Calculated properties

We ran PBE0-D3(BJ)//ωB97X-D3(BJ) on the gas-phase dissociative ionization e⁻ + SiMe3(OtBu) → SiMe3 + OtBu⁺ (rearranged) + 2 e⁻ (remark: not checked against measurements) and found that its minimum energy thermochemically required for the reaction at 0 K is 10.68 eV. We ran PBE0-D3(BJ)//ωB97X-D3(BJ) on the gas-phase dissociative electron attachment e⁻ + GaFBr2 → GaBr2 + F⁻ (remark: not checked against measurements) and found that its minimum energy thermochemically required for the reaction at 0 K is 1.71 eV. When the gas-phase dissociative ionization e⁻ + AlH(tBu) → AlH⁺ + tBu + 2 e⁻ is calculated with PBE0-D3(BJ)//ωB97X-D3(BJ) (remark: not checked against measurements), the minimum energy thermochemically required for the reaction at 0 K is 9.57 eV. When the AlCl(NH₂)⁻ + NH₂ channel of dissociative attachment to AlCl(NH₂)₂ in the gas phase is calculated with ωB97M-V//ωB97X-D3(BJ) (remark: not checked against measurements), the minimum energy thermochemically required for the reaction at 0 K is 2.87 eV. We ran PBE0-D3(BJ)//ωB97X-D3(BJ) on the WF₃⁻ + OH channel of dissociative attachment to WF₃(OH) in the gas phase (remark: not checked against measurements) and found that its minimum energy thermochemically required for the reaction at 0 K is 3.27 eV. When electron-impact polar dissociation of Ru(PH₃) gas to Ru⁻ + PH₃⁺ is calculated with CCSD(T)//ωB97X-D3(BJ) (remark: not checked against measurements; a species has a lower, rearranged form; an atom's spin-orbit lowering may be too small), the minimum energy thermochemically required for the reaction at 0 K is 9.93 eV. We ran ωB97M-V//ωB97X-D3(BJ) on the Fe(NO)⁻ + NO channel of dissociative attachment to Fe(NO)₂ in the gas phase (remark: not checked against measurements; spin-contaminated) and found that its minimum energy thermochemically required for the reaction at 0 K is 0.94 eV. When the process BCl₂(NSi₂H₆)(g) + e⁻ → BCl₂(g) + NSi₂H₆⁺(g, rearranged) + 2e⁻ is calculated with PBE0-D3(BJ)//ωB97X-D3(BJ) (remark: not checked against measurements), the minimum energy thermochemically required for the reaction at 0 K is 11.52 eV. We ran B2GP-PLYP-D3(BJ)//ωB97X-D3(BJ) on the gas-phase electron-impact dissociative ionization LiBr + e⁻ → Li⁺ + Br + 2e⁻ (remark: not checked against measurements) and found that its minimum energy thermochemically required for the reaction at 0 K is 9.59 eV. We ran ωB97M-V//ωB97X-D3(BJ) on the gas-phase dissociative ionization e⁻ + V(OMe) → V + OCH3⁺ (rearranged) + 2 e⁻ (remark: not checked against measurements; a ground state's spin is unsure) and found that its minimum energy thermochemically required for the reaction at 0 K is 10.88 eV. We ran r²SCAN-D4//ωB97X-D3(BJ) on H-atom loss on electron ionization of gaseous InH(OH)₂ (products: In(OH)₂⁺ + H + 2 e⁻) (remark: not checked against measurements) and found that its minimum energy thermochemically required for the reaction at 0 K is 10.55 eV. We ran ωB97M-V//ωB97X-D3(BJ) on the reaction GaFBr₂(g) + e⁻ → GaFBr⁺(g) + Br⁻(g) + e⁻ (remark: not checked against measurements) and found that its minimum energy thermochemically required for the reaction at 0 K is 8.62 eV. We ran CCSD(T)//ωB97X-D3(BJ) on the gas-phase electron-impact dissociative ionization e + Ru(CO)(N₂) → Ru(N₂)⁺ + CO + 2e (remark: not checked against measurements; a large triples correction) and found that its minimum energy thermochemically required for the reaction at 0 K is 9.21 eV. We ran B2GP-PLYP-D3(BJ)//ωB97X-D3(BJ) on the gas-phase dissociative ionization e⁻ + Ru(CO)3(PMe3) → Ru(CO)2(PMe3) + CO⁺ + 2 e⁻ (remark: not checked against measurements) and found that its minimum energy thermochemically required for the reaction at 0 K is 16.04 eV. When the gas-phase dissociative ionization e⁻ + Mo(NtBu)(NMe2)2 → Mo(NtBu)(NMe2)⁺ + NMe2 + 2 e⁻ is calculated with PBE0-D3(BJ)//ωB97X-D3(BJ) (remark: not checked against measurements; a ground state's spin is unsure), the minimum energy thermochemically required for the reaction at 0 K is 9.08 eV. When the gas-phase dissociative ionization e⁻ + HfF3(NMe2) → HfF2(NMe2)⁺ + F + 2 e⁻ is calculated with PBE0-D3(BJ)//ωB97X-D3(BJ) (remark: not checked against measurements), the minimum energy thermochemically required for the reaction at 0 K is 13.55 eV.